| crystal | symmetry | system | theory | result |
|---|---|---|---|---|
| CdZnSn2Sb4 | #82 | start: HSE06 | G0W0 from HSE06 | min. Eg^dir (G0W0, HSE06 start) 0.35 eV; Eg^dir − Eg (HSE06+G0W0) 0.00 eV |
| CuIn3Sb2Te2 | P-4m2 | start: HSE06 | G0W0 from HSE06 | min. Eg^dir (G0W0, HSE06 start) 0.49 eV |
| CdGeSbAs | #9 | start: HSE06 | G0W0 from HSE06 | min. Eg^dir (G0W0, HSE06 start) 0.30 eV; Eg^dir − Eg (HSE06+G0W0) 0.00 eV |
| ScInSe2 | #166 | start: HSE06 | G0W0 from HSE06 | min. Eg^dir (G0W0, HSE06 start) 1.95 eV; Eg^dir − Eg (HSE06+G0W0) 1.15 eV |